First-principles data

HfI4 on the bare (001) surface of TiSi2 in the C54 structure, associative (non-dissociative) adsorption at 0.64 nm⁻²; r2SCAN+rVV10 (remark: the thin slab distorts; the surface is metastable, as it has a lower form); shortest Hf(adsorbate)-Ti(surface) bond length 3.23 angstrom; shortest I(adsorbate)-Ti(surface) bond length 2.83 angstrom; shortest Hf(adsorbate)-Si(surface) bond length 2.59 angstrom; largest Δr(Hf–I) upon adsorption 0.395 angstrom